Relaxed structures from a DFT study of these cases:
- interstitial C in RuAl (Pm-3m)
- interstitial C next to a vacancy of Ru in RuAl (Pm-3m)
- off-center C on Al's site in RuAl (Pm-3m)

They can include metastable forms and reference structures, such as a clean host or a free molecule. Learned potentials proposed many of the starting structures, and made any amorphous part.

A periodic cell (Al108CRu108), relaxed in r2SCAN:
217
Lattice="8.9509 8.9509 8.9509 -8.9509 8.9509 -8.9509 -8.9509 -8.9509 8.9509" pbc="T T T"
Ru -8.951 6.002 -5.974
Al -4.475 4.476 -4.475
Al -7.455 7.461 -4.477
Al -7.419 10.443 -4.468
Ru -14.906 2.986 -2.985
Ru -2.996 2.986 -2.985
Ru -11.926 5.972 -2.989
Ru -8.951 5.973 -2.99
Ru -5.976 5.972 -2.989
Ru -5.955 8.948 -2.982
Ru -5.955 11.937 -2.982
Al -13.395 4.497 -1.513
Al -10.434 4.482 -1.499
Al -7.468 4.482 -1.499
Al -4.507 4.497 -1.513
Al -1.496 4.474 -1.49
Al -1.484 7.45 -1.48
Al -7.467 7.471 -1.501
Al -4.475 7.459 -1.492
Al -4.469 10.443 -1.489
Al -1.485 10.443 -1.481
Al -1.484 13.436 -1.48
Ru -14.859 3.022 -0.039
Ru -11.915 2.993 -0.009
Ru -8.951 2.986 -0.002
Ru -5.987 2.993 -0.009
Ru -3.042 3.022 -0.039
Ru 0 5.933 0.006
Ru -11.92 5.979 -0.003
Ru -8.951 5.974 -0.002
Ru -5.982 5.979 -0.003
Ru -2.996 5.969 -0.003
Ru -2.982 8.949 0.004
Ru 0 8.945 0.006
Ru -5.969 8.955 -0.002
Ru -5.969 11.931 -0.002
Ru -2.982 11.937 0.004
Ru 0 11.941 0.006
Ru 0 14.953 0.006
Ru 0 0.062 0.062
Ru 0 2.921 0.062
Al -15.973 1.492 1.492
Al -13.347 1.492 1.492
Al -10.438 1.492 1.492
Al -7.464 1.492 1.492
Al -4.555 1.492 1.492
Al -1.929 1.492 1.492
C 0 1.492 1.492
Al -13.396 4.491 1.492
Al -10.436 4.482 1.492
Al -7.466 4.482 1.492
Al -4.506 4.491 1.492
Al -1.532 4.483 1.492
Al -1.49 7.446 1.492
Al 1.49 7.446 1.492
Al -7.466 7.47 1.492
Al -4.482 7.461 1.492
Al -4.475 10.443 1.492
Al -1.49 10.443 1.492
Al 1.49 10.443 1.492
Al -1.49 13.44 1.492
Al 1.49 13.44 1.492
Ru 0 0.062 2.921
Ru 0 2.921 2.921
Ru -14.906 -2.985 2.986
Ru -2.996 -2.985 2.986
Ru -14.859 -0.039 3.022
Ru -11.915 -0.009 2.993
Ru -8.951 -0.002 2.986
Ru -5.987 -0.009 2.993
Ru -3.042 -0.039 3.022
Ru -14.859 3.022 3.022
Ru -11.915 2.993 2.993
Ru -8.951 2.986 2.986
Ru -5.987 2.993 2.993
Ru -3.042 3.022 3.022
Ru 0 5.933 2.977
Ru -11.92 5.979 2.987
Ru -8.951 5.974 2.986
Ru -5.982 5.979 2.987
Ru -2.996 5.969 2.986
Ru -2.982 8.949 2.98
Ru 0 8.945 2.977
Ru -5.969 8.955 2.986
Ru -5.969 11.931 2.986
Ru -2.982 11.937 2.98
Ru 0 11.941 2.977
Al -4.475 -4.475 4.476
Al -13.395 -1.513 4.497
Al -10.434 -1.499 4.482
Al -7.468 -1.499 4.482
Al -4.507 -1.513 4.497
Al -1.496 -1.49 4.474
Al -13.396 1.492 4.491
Al -10.436 1.492 4.482
Al -7.466 1.492 4.482
Al -4.506 1.492 4.491
Al -1.532 1.492 4.483
Al -13.395 4.497 4.497
Al -10.434 4.482 4.482
Al -7.468 4.482 4.482
Al -4.507 4.497 4.497
Al -1.496 4.474 4.474
Al 1.496 4.474 4.474
Al -1.484 7.45 4.463
Al 1.484 7.45 4.463
Al -7.467 7.471 4.485
Al -4.475 7.459 4.476
Al 4.475 7.459 4.476
Al -4.469 10.443 4.473
Al -1.485 10.443 4.465
Al 1.485 10.443 4.465
Al 4.469 10.443 4.473
Al -1.484 13.436 4.463
Al 1.484 13.436 4.463
Ru 0 0.006 5.933
Ru 0 2.977 5.933
Ru -8.951 -5.974 6.002
Ru -11.926 -2.989 5.972
Ru -8.951 -2.99 5.973
Ru -5.976 -2.989 5.972
Ru -11.92 -0.003 5.979
Ru -8.951 -0.002 5.974
Ru -5.982 -0.003 5.979
Ru -2.996 -0.003 5.969
Ru -11.92 2.987 5.979
Ru -8.951 2.986 5.974
Ru -5.982 2.987 5.979
Ru -2.996 2.986 5.969
Ru -11.926 5.972 5.972
Ru -8.951 5.973 5.973
Ru -5.976 5.972 5.972
Ru -2.975 5.962 5.962
Ru 0 5.961 5.961
Ru 2.975 5.962 5.962
Ru -5.955 8.948 5.966
Ru -2.969 8.948 5.955
Ru 0 8.949 5.96
Ru 2.969 8.948 5.955
Ru 5.955 8.948 5.966
Ru -2.969 11.937 5.955
Ru 0 11.937 5.96
Ru 2.969 11.937 5.955
Al -1.484 -1.48 7.45
Al -1.49 1.492 7.446
Al 1.49 1.492 7.446
Al -1.484 4.463 7.45
Al 1.484 4.463 7.45
Al -4.444 7.437 7.437
Al 4.444 7.437 7.437
Al -4.445 10.443 7.443
Al 4.445 10.443 7.443
Al -7.455 -4.477 7.461
Al -7.467 -1.501 7.471
Al -4.475 -1.492 7.459
Al -7.466 1.492 7.47
Al -4.482 1.492 7.461
Al -7.467 4.485 7.471
Al -4.475 4.476 7.459
Al 4.475 4.476 7.459
Al -7.455 7.461 7.461
Al -1.483 7.452 7.452
Al 1.483 7.452 7.452
Al 7.455 7.461 7.461
Al -7.419 10.443 7.452
Al -1.485 10.443 7.452
Al 1.485 10.443 7.452
Al 7.419 10.443 7.452
Ru -5.955 -2.982 8.948
Ru -2.982 0.004 8.949
Ru 0 0.006 8.945
Ru -2.982 2.98 8.949
Ru 0 2.977 8.945
Ru -5.955 5.966 8.948
Ru -2.969 5.955 8.948
Ru 0 5.96 8.949
Ru 2.969 5.955 8.948
Ru 5.955 5.966 8.948
Ru -5.908 8.912 8.912
Ru -2.964 8.942 8.942
Ru 0 8.949 8.949
Ru 2.964 8.942 8.942
Ru 5.908 8.912 8.912
Ru -5.969 -0.002 8.955
Ru -5.969 2.986 8.955
Al -7.419 -4.468 10.443
Al -4.469 -1.489 10.443
Al -1.485 -1.481 10.443
Al -4.475 1.492 10.443
Al -1.49 1.492 10.443
Al 1.49 1.492 10.443
Al -4.469 4.473 10.443
Al -1.485 4.465 10.443
Al 1.485 4.465 10.443
Al 4.469 4.473 10.443
Al -4.445 7.443 10.443
Al 4.445 7.443 10.443
Al -7.419 7.452 10.443
Al -1.485 7.452 10.443
Al 1.485 7.452 10.443
Al 7.419 7.452 10.443
Ru -5.955 -2.982 11.937
Ru -5.969 -0.002 11.931
Ru -2.982 0.004 11.937
Ru 0 0.006 11.941
Ru -5.969 2.986 11.931
Ru -2.982 2.98 11.937
Ru 0 2.977 11.941
Ru -2.969 5.955 11.937
Ru 0 5.96 11.937
Ru 2.969 5.955 11.937
Al -1.484 -1.48 13.436
Al -1.49 1.492 13.44
Al 1.49 1.492 13.44
Al -1.484 4.463 13.436
Al 1.484 4.463 13.436
Ru 0 0.006 14.953

A periodic cell (Al108CRu107), relaxed in r2SCAN:
216
Lattice="8.9509 8.9509 8.9509 -8.9509 8.9509 -8.9509 -8.9509 -8.9509 8.9509" pbc="T T T"
Al -7.464 7.471 -7.409
Ru -5.966 5.963 -5.954
Ru -5.981 8.955 -5.964
Ru -8.913 5.946 -5.923
Al -4.476 4.475 -4.475
Al -4.478 7.462 -4.471
Al -4.479 10.437 -4.477
Al -10.437 4.465 -4.45
Al -7.444 4.459 -4.447
Al -7.432 7.444 -4.435
Ru -11.937 2.974 -2.973
Ru -8.948 2.971 -2.969
Ru -5.963 2.979 -2.978
Ru -8.942 5.957 -2.959
Ru -5.951 5.958 -2.964
Ru -5.955 8.952 -2.964
Al -10.444 4.467 -1.485
Al -7.451 4.465 -1.482
Al -4.456 4.455 -1.476
Al -1.497 4.458 -1.495
Al -7.453 7.458 -1.483
Al -4.463 7.456 -1.484
Al -1.49 7.455 -1.488
Al -4.462 10.452 -1.483
Al -1.49 10.454 -1.491
Ru -2.956 2.913 0
Ru -11.937 2.975 0
Ru -8.949 2.976 0
Ru -5.958 2.974 0
Ru -0.006 2.956 0
Ru -8.949 5.961 0
Ru -5.958 5.962 0
Ru -2.975 5.955 0
Ru -0.006 5.957 0
Ru -5.957 8.951 0
Ru -2.978 8.953 0
Ru -0.006 8.954 0
Ru -2.971 11.967 0
Ru -0.013 11.977 0
Ru -0.111 15.065 0
Al -10.446 -1.49 1.488
Al -7.448 -1.49 1.491
Al -4.482 -1.495 1.542
Al -13.436 1.485 1.491
Al -10.445 1.479 1.484
Al -7.447 1.477 1.481
Al -4.475 1.491 1.502
Al -1.48 1.486 1.542
Al 1.496 1.496 1.5
Al -10.444 4.467 1.485
Al -7.451 4.465 1.482
Al -4.456 4.455 1.476
Al -1.497 4.458 1.495
Al 1.485 4.466 1.491
Al -7.453 7.458 1.483
Al -4.463 7.456 1.484
Al -1.49 7.455 1.488
Al 1.479 7.457 1.484
Al -4.462 10.452 1.483
Al -1.49 10.454 1.491
Al 1.477 10.455 1.481
Al -1.495 13.42 1.542
Al 1.491 13.427 1.502
Al -1.462 -1.462 1.917
Ru -11.938 -2.982 2.984
Ru -8.951 -2.98 2.982
Ru -5.972 -2.986 2.999
Ru -3.017 -3.017 3.038
Ru -11.938 -0.004 2.983
Ru -8.95 -0.004 2.984
Ru -5.969 0.002 2.996
Ru -3.005 0.038 3.028
Ru -11.937 2.974 2.973
Ru -8.948 2.971 2.969
Ru -5.963 2.979 2.978
Ru -2.988 2.985 2.997
Ru 0.004 2.969 2.987
Ru -8.942 5.957 2.959
Ru -5.951 5.958 2.964
Ru -2.982 5.963 2.984
Ru -0.004 5.964 2.983
Ru 2.974 5.965 2.973
Ru -5.955 8.952 2.964
Ru -2.98 8.951 2.982
Ru -0.004 8.951 2.984
Ru -2.986 11.929 2.999
Ru 0.002 11.933 2.996
Ru 2.979 11.939 2.978
Ru 0.05 0.05 3.087
Al -10.437 4.465 4.45
Al -7.444 4.459 4.447
Al -7.432 7.444 4.435
Al -7.465 -4.479 4.477
Al -4.492 -4.492 4.501
Al -10.444 -1.493 4.475
Al -7.462 -1.491 4.483
Al -4.486 -1.486 4.501
Al -10.442 1.489 4.468
Al -7.459 1.492 4.475
Al -4.492 1.507 4.504
Al -1.507 1.519 4.516
Al 1.527 1.527 4.519
Al -4.476 4.475 4.475
Al -1.489 4.473 4.479
Al 1.486 4.472 4.474
Al -4.478 7.462 4.471
Al -1.493 7.458 4.475
Al 1.489 7.459 4.468
Al -4.479 10.437 4.477
Al -1.491 10.44 4.483
Al 1.492 10.443 4.475
Al -1.499 -1.499 4.556
Ru -8.913 5.946 5.923
Ru -5.966 -5.966 5.97
Ru -11.933 -2.987 5.967
Ru -8.955 -2.987 5.968
Ru -5.977 -2.986 5.978
Ru -2.994 -2.994 5.988
Ru -11.931 0 5.969
Ru -8.955 0 5.967
Ru -5.98 0.003 5.982
Ru -2.994 0.009 5.992
Ru 0.007 0.007 5.994
Ru -11.937 2.978 5.952
Ru -8.949 2.982 5.955
Ru -5.972 2.988 5.973
Ru -2.993 3 5.987
Ru 0.001 2.996 5.986
Ru 2.989 2.989 5.976
Ru -5.966 5.963 5.954
Ru -2.987 5.969 5.967
Ru 0 5.971 5.969
Ru 2.978 5.965 5.952
Ru -2.987 8.947 5.968
Ru 0 8.947 5.967
Ru -5.981 8.955 5.964
Ru 2.982 8.953 5.955
Al -10.446 4.469 7.409
Al -7.46 4.476 7.449
Al 4.466 4.466 7.44
Al -7.464 7.471 7.409
Al 4.469 7.456 7.409
Al 4.476 10.442 7.449
Al -7.466 -4.485 7.46
Al -4.484 -4.484 7.471
Al -7.472 -1.494 7.467
Al -4.484 -1.493 7.466
Al -1.492 -1.492 7.466
Al -7.474 1.504 7.47
Al -4.486 1.5 7.469
Al -1.493 1.498 7.467
Al 1.496 1.496 7.469
Al -4.495 4.495 7.475
Al -1.495 4.488 7.467
Al 1.501 4.489 7.468
Al -4.493 7.454 7.456
Al -1.495 7.461 7.463
Al 1.503 7.461 7.46
Al -4.485 10.436 7.46
Al -1.494 10.43 7.467
Al 1.504 10.428 7.47
Ru -5.983 -5.983 8.951
Ru -5.976 -2.986 8.951
Ru -2.987 -2.987 8.951
Ru -5.975 0.002 8.951
Ru -2.99 0.002 8.951
Ru 0.001 0.001 8.951
Ru -5.977 2.992 8.951
Ru -2.989 2.993 8.951
Ru 0.001 2.994 8.951
Ru 2.987 2.987 8.951
Ru -6.037 5.995 8.951
Ru -2.995 5.976 8.951
Ru 0.002 5.973 8.951
Ru 3.017 5.98 8.951
Ru 5.972 5.972 8.951
C 7.36 7.36 8.951
Ru 6.114 8.84 8.951
Ru -5.995 8.945 8.951
Ru -2.993 8.945 8.951
Ru 0.003 8.945 8.951
Ru 3.026 8.938 8.951
Al -4.484 -4.484 10.431
Al -4.484 -1.493 10.436
Al -1.492 -1.492 10.436
Al -4.486 1.5 10.433
Al -1.493 1.498 10.434
Al 1.496 1.496 10.433
Al -4.495 4.495 10.427
Al -1.495 4.488 10.435
Al 1.501 4.489 10.434
Al -4.493 7.454 10.446
Al 4.466 4.466 10.462
Ru -5.966 -5.966 11.932
Ru -2.994 -2.994 11.914
Ru -5.98 0.003 11.92
Ru -2.994 0.009 11.91
Ru 0.007 0.007 11.908
Ru -2.993 3 11.915
Ru 0.001 2.996 11.915
Ru 2.989 2.989 11.926
Al -1.499 -1.499 13.346
Al -4.492 -4.492 13.401
Al -4.486 -1.486 13.401
Al -4.492 1.507 13.398
Al -1.507 1.519 13.386
Al 1.527 1.527 13.383
Al -1.489 4.473 13.422
Ru 0.05 0.05 14.815
Ru -3.017 -3.017 14.864
Ru -3.005 0.038 14.874
Ru -2.988 2.985 14.904
Ru 0.004 2.969 14.914
Al -1.462 -1.462 15.985
Al -1.48 1.486 16.36
Al 1.496 1.496 16.402

A periodic cell (Al107CRu108), relaxed in r2SCAN:
216
Lattice="8.9509 8.9509 8.9509 -8.9509 8.9509 -8.9509 -8.9509 -8.9509 8.9509" pbc="T T T"
Ru -8.869 8.999 -8.869
C -7.459 9.291 -7.459
Ru -8.869 8.999 -6.049
Ru -6.049 8.999 -6.049
Ru -8.974 5.944 -5.944
Ru -5.944 5.944 -5.944
Al -10.457 4.459 -4.461
Al -4.461 4.459 -4.461
Al -7.459 7.448 -4.476
Al -10.44 7.457 -4.478
Al -4.478 7.457 -4.478
Al -4.497 10.46 -4.497
Ru -11.945 2.981 -2.973
Ru -8.953 2.977 -2.977
Ru -5.965 2.977 -2.977
Ru -2.973 2.981 -2.973
Ru -8.952 5.963 -2.985
Ru -5.967 5.963 -2.985
Ru -2.978 5.966 -2.978
Ru -5.965 8.95 -3.013
Ru -2.993 8.957 -2.993
Ru -2.994 11.932 -2.994
Al -13.448 1.509 -1.47
Al -10.45 1.489 -1.483
Al -7.459 1.491 -1.483
Al -4.468 1.489 -1.483
Al -1.47 1.509 -1.47
Al -10.442 4.477 -1.493
Al -7.459 4.471 -1.489
Al -4.476 4.477 -1.493
Al -1.473 4.465 -1.473
Al -7.459 7.465 -1.504
Al -4.481 7.464 -1.499
Al -1.499 7.471 -1.499
Al -7.459 10.439 -1.504
Al -4.484 10.44 -1.499
Al -1.497 10.44 -1.497
Al -1.507 13.41 -1.507
Al -1.489 16.408 -1.489
Ru -8.956 0.001 0.003
Ru -5.962 0.001 0.003
Ru -11.938 2.995 -0.001
Ru -8.957 2.984 0.004
Ru -5.961 2.984 0.004
Ru -2.98 2.995 -0.001
Ru -8.949 5.97 -0.002
Ru -5.97 5.97 -0.002
Ru -2.985 5.973 -0.005
Ru -0.008 5.981 -0.008
Ru -0.002 8.95 -0.002
Ru -8.948 8.952 -0.005
Ru -5.97 8.952 -0.005
Ru -2.99 8.954 -0.001
Ru -2.99 11.928 -0.002
Ru -0.005 11.929 -0.005
Ru -2.982 14.914 -0.001
Ru -0.023 14.895 -0.023
Ru -15 0.048 0.082
Ru 0.052 2.989 0.052
Al -10.455 -1.486 1.492
Al -7.459 -1.489 1.492
Al -4.464 -1.486 1.492
Al -13.391 1.516 1.492
Al -10.455 1.488 1.492
Al -7.459 1.493 1.492
Al -4.463 1.488 1.492
Al -1.527 1.516 1.492
Al -10.443 4.483 1.492
Al -7.459 4.474 1.492
Al -4.475 4.483 1.492
Al -1.496 4.495 1.492
Al 1.492 4.549 1.492
Al -7.459 7.462 1.492
Al -4.48 7.462 1.492
Al -1.498 7.466 1.492
Al 1.492 7.464 1.492
Al -4.485 10.442 1.492
Al -1.493 10.441 1.492
Al 1.492 10.442 1.492
Al -4.478 13.422 1.492
Al -1.499 13.414 1.492
Al 1.492 13.397 1.492
Al 1.492 16.143 1.492
Al -1.491 16.399 1.492
Ru 0.052 2.989 2.932
Ru 2.932 2.989 2.932
Ru -8.953 -2.981 2.981
Ru -5.966 -2.981 2.981
Ru -11.964 0 2.985
Ru -8.956 0.001 2.98
Ru -5.962 0.001 2.98
Ru -2.954 0 2.985
Ru -11.938 2.995 2.985
Ru -8.957 2.984 2.98
Ru -5.961 2.984 2.98
Ru -2.98 2.995 2.985
Ru -8.949 5.97 2.985
Ru -5.97 5.97 2.985
Ru -2.985 5.973 2.989
Ru -0.008 5.981 2.991
Ru 2.991 5.981 2.991
Ru -0.002 8.95 2.985
Ru 2.985 8.95 2.985
Ru -8.948 8.952 2.989
Ru -5.97 8.952 2.989
Ru -2.99 8.954 2.985
Ru -2.99 11.928 2.985
Ru -0.005 11.929 2.988
Ru 2.988 11.929 2.988
Ru -2.982 14.914 2.984
Al -10.444 -4.474 4.475
Al -7.459 -4.468 4.476
Al -4.474 -4.474 4.475
Al -10.45 -1.487 4.47
Al -7.459 -1.489 4.471
Al -4.468 -1.487 4.47
Al -10.45 1.489 4.467
Al -7.459 1.491 4.466
Al -4.468 1.489 4.467
Al -1.47 1.509 4.453
Al 1.492 1.516 4.511
Al -10.442 4.477 4.476
Al -7.459 4.471 4.473
Al -4.476 4.477 4.476
Al -1.473 4.465 4.456
Al 1.492 4.495 4.48
Al 4.456 4.465 4.456
Al -7.459 7.465 4.487
Al -4.481 7.464 4.483
Al -1.499 7.471 4.483
Al 1.492 7.466 4.482
Al 4.483 7.471 4.483
Al -7.459 10.439 4.488
Al -4.484 10.44 4.483
Al -1.497 10.44 4.481
Al 1.492 10.441 4.477
Al 4.481 10.44 4.481
Al 1.492 13.414 4.482
Ru -0.002 0 5.938
Ru -8.952 -5.956 5.971
Ru -5.966 -5.956 5.971
Ru -8.956 -2.978 5.966
Ru -5.962 -2.978 5.966
Ru -2.989 -2.985 5.973
Ru -8.952 0.003 5.961
Ru -5.966 0.003 5.961
Ru -2.974 0.006 5.958
Ru -8.953 2.977 5.961
Ru -5.965 2.977 5.961
Ru -2.973 2.981 5.957
Ru -0.001 2.995 5.963
Ru 2.985 2.995 5.963
Ru -8.952 5.963 5.969
Ru -5.967 5.963 5.969
Ru -2.978 5.966 5.962
Ru -0.005 5.973 5.969
Ru 2.989 5.973 5.969
Ru 5.962 5.966 5.962
Ru -5.965 8.95 5.997
Ru -2.993 8.957 5.977
Ru -0.001 8.954 5.973
Ru 2.985 8.954 5.973
Ru 5.977 8.957 5.977
Al -4.461 4.459 7.444
Al -7.459 -4.456 7.455
Al -4.495 -4.485 7.478
Al -7.459 -1.485 7.453
Al -4.468 -1.48 7.452
Al -1.487 -1.487 7.452
Al -7.459 1.49 7.457
Al -4.47 1.489 7.454
Al -1.483 1.489 7.452
Al -7.459 4.463 7.452
Al -1.493 4.477 7.46
Al 1.492 4.483 7.458
Al 4.476 4.477 7.46
Al -7.459 7.448 7.46
Al -4.478 7.457 7.462
Al -1.499 7.464 7.464
Al 1.492 7.462 7.463
Al 4.483 7.464 7.464
Ru -5.96 -2.97 8.943
Ru -2.982 -2.978 8.946
Ru -5.966 -0.001 8.949
Ru -2.978 0.003 8.95
Ru -5.962 2.979 8.946
Ru -2.977 2.977 8.949
Ru 0.004 2.984 8.945
Ru 2.98 2.984 8.945
Ru -5.944 5.944 8.928
Ru -3.013 8.951 8.949
Ru 5.997 8.95 8.949
Ru -6.019 -5.962 9.003
Ru -2.985 5.963 8.95
Ru -0.002 5.97 8.953
Ru 2.985 5.97 8.953
Al -4.471 -4.456 10.443
Al -4.469 -1.485 10.443
Al -1.487 -1.489 10.443
Al -4.474 1.49 10.443
Al -1.483 1.491 10.443
Al 1.492 1.493 10.443
Al -4.469 4.463 10.443
Al -1.489 4.471 10.443
Al 1.492 4.474 10.443
Al -4.476 7.448 10.443
Ru -2.982 -2.978 11.94
Ru -2.978 0.003 11.936
Ru -2.977 2.977 11.936
Ru 0.004 2.984 11.941
Ru 2.98 2.984 11.941
Ru -2.985 5.963 11.935
Al -1.487 -1.487 13.434
Al -1.483 1.489 13.434
Ru -0.002 0 14.948
Al 1.492 1.516 16.374

A periodic cell (Al107CRu108), relaxed in r2SCAN:
216
Lattice="8.9509 8.9509 8.9509 -8.9509 8.9509 -8.9509 -8.9509 -8.9509 8.9509" pbc="T T T"
Ru -8.961 5.983 -5.959
Al -4.476 4.477 -4.474
Al -7.464 7.464 -4.484
Al -7.447 10.443 -4.447
Ru -14.896 2.982 -2.954
Ru -8.946 5.973 -2.989
Ru -5.972 5.969 -2.985
Ru -2.968 5.954 -2.969
Ru -5.952 8.946 -3
Ru -5.96 11.931 -2.996
Al -13.374 4.516 -1.53
Al -10.429 4.487 -1.497
Al -7.461 4.479 -1.496
Al -4.492 4.484 -1.5
Al -1.492 4.464 -1.48
Al -7.458 7.472 -1.502
Al -4.475 7.459 -1.493
Al -1.483 7.455 -1.483
Al -7.459 10.44 -1.505
Al -4.472 10.441 -1.495
Al -1.484 10.442 -1.484
Al -1.489 13.432 -1.486
Ru -11.93 0 0
Ru -0.036 0.022 0.022
Ru -14.849 2.994 -0.019
Ru -11.927 2.996 -0.019
Ru -8.949 2.987 -0.003
Ru -5.975 2.987 -0.003
Ru -3.008 3 -0.015
Ru -0.002 5.941 0.002
Ru -11.92 5.98 -0.001
Ru -8.942 5.976 -0.001
Ru -5.973 5.974 0
Ru -2.989 5.969 0
Ru -2.981 8.95 0.005
Ru 0.002 8.946 0.005
Ru -5.965 8.953 0
Ru -5.969 11.93 -0.005
Ru -2.983 11.932 0.002
Ru 0 11.939 0.004
Ru 0.024 2.91 0.061
Ru -15.806 1.013 1.013
Al -13.272 1.529 1.529
Al -10.432 1.5 1.5
Al -7.463 1.49 1.49
Al -4.504 1.49 1.49
Al -1.723 1.493 1.493
Al -13.39 4.492 1.512
Al -10.432 4.482 1.486
Al -7.46 4.478 1.493
Al -4.49 4.483 1.491
Al -1.516 4.48 1.49
Al -1.488 7.449 1.493
Al -7.457 7.471 1.495
Al -4.482 7.465 1.495
Al -7.456 10.441 1.495
Al -4.479 10.441 1.494
Al -1.488 10.442 1.492
Al -1.488 13.435 1.488
Al 1.482 13.437 1.501
Al 1.485 16.327 1.497
C 0.361 1.569 1.569
Ru 0.024 0.061 2.91
Ru -14.933 2.914 2.914
Ru -14.896 -2.954 2.982
Ru -14.849 -0.019 2.994
Ru -11.927 -0.019 2.996
Ru -8.949 -0.003 2.987
Ru -5.975 -0.003 2.987
Ru -3.008 -0.015 3
Ru -11.903 3.008 3.008
Ru -8.947 2.988 2.988
Ru -5.974 2.987 2.987
Ru -3.017 3.005 3.005
Ru -0.005 2.963 2.963
Ru -0.005 5.944 2.985
Ru -11.923 5.973 2.989
Ru -8.948 5.973 2.984
Ru -5.974 5.974 2.985
Ru -2.993 5.969 2.984
Ru 0.003 8.946 2.979
Ru -5.968 8.956 2.995
Ru -2.981 8.95 2.98
Ru -5.966 11.932 2.99
Ru -2.981 11.937 2.98
Ru 0 11.938 2.982
Al -4.476 -4.474 4.477
Al -13.374 -1.53 4.516
Al -10.429 -1.497 4.487
Al -7.461 -1.496 4.479
Al -4.492 -1.5 4.484
Al -1.492 -1.48 4.464
Al -13.39 1.512 4.492
Al -10.432 1.486 4.482
Al -7.46 1.493 4.478
Al -4.49 1.491 4.483
Al -1.516 1.49 4.48
Al -13.436 4.462 4.462
Al -10.425 4.488 4.488
Al -7.455 4.483 4.483
Al -4.5 4.493 4.493
Al -1.51 4.481 4.481
Al 1.509 4.452 4.452
Al 1.488 7.449 4.465
Al -7.468 7.461 4.481
Al -4.469 7.453 4.475
Al -1.489 7.459 4.472
Al 4.471 7.456 4.471
Al -1.488 10.436 4.471
Al 1.491 10.442 4.466
Al 4.467 10.442 4.469
Al -4.463 10.451 4.477
Al -1.485 13.431 4.468
Al 1.495 13.436 4.464
Ru -0.002 0.002 5.941
Ru -0.005 2.985 5.944
Ru -8.961 -5.959 5.983
Ru -8.946 -2.989 5.973
Ru -5.972 -2.985 5.969
Ru -2.968 -2.969 5.954
Ru -11.92 -0.001 5.98
Ru -8.942 -0.001 5.976
Ru -5.973 0 5.974
Ru -2.989 0 5.969
Ru -11.923 2.989 5.973
Ru -8.948 2.984 5.973
Ru -5.974 2.985 5.974
Ru -2.993 2.984 5.969
Ru -8.95 5.97 5.97
Ru -5.974 5.989 5.989
Ru -2.977 5.964 5.964
Ru 0.004 5.959 5.959
Ru 2.975 5.957 5.957
Ru 5.957 5.958 5.958
Ru -8.953 8.939 5.998
Ru -5.957 8.949 5.964
Ru -2.986 8.947 5.972
Ru 0.003 8.949 5.962
Ru 2.974 8.948 5.96
Ru 5.953 8.949 5.96
Ru -2.962 11.942 5.953
Ru 0.005 11.936 5.96
Ru 2.975 11.934 5.961
Ru 5.956 11.935 5.963
Al -1.488 1.493 7.449
Al 1.488 4.465 7.449
Al -4.454 7.448 7.448
Al 4.456 7.445 7.445
Al 7.426 7.439 7.439
Al -4.438 10.445 7.436
Al -1.486 10.447 7.449
Al 7.424 10.453 7.441
Al -7.464 -4.484 7.464
Al -7.458 -1.502 7.472
Al -4.475 -1.493 7.459
Al -1.483 -1.483 7.455
Al -7.457 1.495 7.471
Al -4.482 1.495 7.465
Al -7.468 4.481 7.461
Al -4.469 4.475 7.453
Al -1.489 4.472 7.459
Al 4.471 4.471 7.456
Al -7.46 7.475 7.475
Al -1.485 7.451 7.451
Al 1.485 7.455 7.455
Al 1.487 10.44 7.458
Al 4.46 10.441 7.453
Ru -5.952 -3 8.946
Ru -2.981 0.005 8.95
Ru 0.002 0.005 8.946
Ru 0.003 2.979 8.946
Ru -8.953 5.998 8.939
Ru -5.957 5.964 8.949
Ru -2.986 5.972 8.947
Ru 0.003 5.962 8.949
Ru 2.974 5.96 8.948
Ru 5.953 5.96 8.949
Ru -0.005 8.949 8.949
Ru 2.968 8.945 8.945
Ru 5.934 8.929 8.929
Ru -5.965 0 8.953
Ru -5.968 2.995 8.956
Ru -2.981 2.98 8.95
Al -7.447 -4.447 10.443
Al -7.459 -1.505 10.44
Al -4.472 -1.495 10.441
Al -1.484 -1.484 10.442
Al -7.456 1.495 10.441
Al -4.479 1.494 10.441
Al -1.488 1.492 10.442
Al -1.488 4.471 10.436
Al 1.491 4.466 10.442
Al 4.467 4.469 10.442
Al -4.438 7.436 10.445
Al -1.486 7.449 10.447
Al 1.487 7.458 10.44
Al 4.46 7.453 10.441
Al -4.463 4.477 10.451
Al 7.424 7.441 10.453
Ru -5.96 -2.996 11.931
Ru -5.969 -0.005 11.93
Ru -2.983 0.002 11.932
Ru 0 0.004 11.939
Ru -5.966 2.99 11.932
Ru -2.981 2.98 11.937
Ru 0 2.982 11.938
Ru -2.962 5.953 11.942
Ru 0.005 5.96 11.936
Ru 2.975 5.961 11.934
Ru 5.956 5.963 11.935
Al -1.489 -1.486 13.432
Al -1.488 1.488 13.435
Al 1.482 1.501 13.437
Al -1.485 4.468 13.431
Al 1.495 4.464 13.436
Al 1.485 1.497 16.327
